* PNO [P32]: MACE-MPA-0 (machine-learned potential) volume 12 Å3/atom